Calculated properties

DFT-r2SCAN run on K2PbZrSe4 (space group P2/m) finished: lattice constant a = 7.463 Å, cell parameter along the b axis = 4.139 Å, length of lattice vector c = 7.873 Å
r2SCAN+rVV10 run on MoPtNi2(100) (space group I-4m2), 3.6 Å thin film finished: surface energy σ = 3.00 J/m2
DFT-r2SCAN run on PtNi3(10-10) (space group R-3m), 6.8 Å thin film finished: N(E) within ~0.2 eV of E_F = 0.884 states/eV per atom, near-E_F spin polarization = -61.40 %, maximum atom-resolved spin moment = 1.054 Bohr magnetons
r2SCAN+D3(BJ) run on LaAuSTe (space group R-3m), atomically thin sheet, 1 ML finished: cleavage energy E_cl = 0.38 J/m2
vdW-DF2 run on Ti4Fe3RuAl8 (space group P-43m) finished: energy of mixing ΔE_mix (reference states: TiRuAl2 and TiFeAl2, both in space group F-43m) = 2.189 meV atom⁻¹
DFT-PBEsol run on ordered In0.2Al0.8Sb (space group I-4) finished: bulk modulus B_0 = 52 GPa
DFT-r2SCAN run on Rb2CaZn2Se2S2 (space group Cm) finished: computed band gap E_g = 2.47 eV
DFT-HSE06 run on Hf2Nb3TiC6 (space group C2/m) finished: N(E) within ~0.4 eV of E_F = 0.251 states/eV per atom
AM05 run on Ni3N (space group P6_322) finished: N(E) within ~0.4 eV of E_F = 0.723 states/eV per atom
DFT-PBEsol run on Sr6NbO8 (space group I4/mmm), S dopant on an O site (6-fold site), 1 of 16 replaced finished: N(E) within ~0.4 eV of E_F = 0.393 states/eV per atom
BEEF-vdW run on Mg4PdZn2, (0001) slab, approximately 7 Å thick, indexed in the ordered unit cell, with Li on the outermost Mg sites finished: N(E) within ~0.2 eV of E_F = 0.451 states/eV per atom
r2SCAN+D3(BJ) run on W2V2S5Se3 (space group P3m1), neutral vanadium vacancy (next to 6 S), 36-site supercell, all Δμ = 0 relative to the elemental phases finished: E_form = 5.72 eV
DFT-HSE06 run on Sn4Hg2Se2STe3 (space group Pm) finished: average distance from S to its 4 nearest neighbors = 2.726 Å, average distance from Se to its 4 nearest neighbors = 2.902 Å
DFT (LDA) run on Sn3GeSi10 (space group Cm), neutral Si vacancy (site 6 of 10), 42-atom host supercell finished: N(E) within ~0.4 eV of E_F = 0.197 states/eV per atom
HSEsol run on CsAuClF2(100) (space group C2/m), 9.4 Å thin film finished: CBM depth below vacuum = 4.44 eV
PET-OMat-S (machine-learned potential) run on Pd6Ag2Cu3 (space group R-3m) finished: E_form = -0.07 eV atom⁻¹
MVS run on YGe(001) (space group I4_1/amd), 10.6 Å thin film finished: N(E) within ~0.2 eV of E_F = 0.668 states/eV per atom
DFT-r2SCAN run on Ba2EuReO6 (space group Fm-3m) (remark: not the ground state) finished: N(E) within ~0.2 eV of E_F = 0.551 states/eV per atom, near-E_F spin polarization = 96.66 %, maximum atom-resolved spin moment = 6.204 Bohr magnetons
DFT-PBEsol run on Sr2AsI(11-20) (space group R-3m), 9.1 Å thin film finished: ionization potential = 3.52 eV
DFT-r2SCAN run on RuPd5GeSi2(110) (space group Amm2), 6.9 Å thin film finished: surface energy σ = 1.57 J/m2
TM run on MgSc2MoO6 (space group R3), neutral Mo vacancy, 40-atom host supercell finished: computed maximum bandgap in the neighbourhood of the Fermi energy = 1.871 eV, computed E_gap (HOMO-LUMO) = 0.000 eV
PET-OMat-S (machine-learned potential) run on La2Ni2Sn (space group P4/mbm), neutral Ni vacancy, 30-site supercell, all Δμ = 0 relative to the elemental phases finished: E_form = 0.31 eV
DFT-HSE06 run on NbRh3 (space group Pm-3m), Si dopant on a Rh site, 8.33% Si doping finished: N(E) within ~0.4 eV of E_F = 0.321 states/eV per atom
DFT-PBEsol run on SrHfO3 (space group Cmcm), Na dopant on a Sr site (8-fold site), 1 of 8 replaced finished: substitution energy E_sub = 4.82 eV